Simulation summary

1. rock-salt silicon carbide [Fm3̄m, cubic]: PET-OMAD-S (machine-learned potential) energy relative to the R3m structure 656.9 meV/atom
2. mercury sulfide [P4₂/mnm, tetragonal]: DFT (LDA) (remark: doubtful: it includes the strain energy of another functional's geometry) energy relative to the R3m structure 34.05 meV/atom
3. 2H-niobium disulfide [P6₃/mmc, hexagonal]: PET-OMAD-S (machine-learned potential) (remark: doubtful: it includes the strain energy of another functional's geometry) energy relative to the R3m structure 3.31 meV/atom
4. YPdAu4 [F-43m]: SCAN (remark: doubtful: it includes the strain energy of another functional's geometry) energy relative to the R3m structure 62.50 meV/atom
5. InN [P63/mmc]: PBEsol+D3(BJ) (remark: doubtful: it includes the strain energy of another functional's geometry) energy relative to the R3m structure 285.3 meV/atom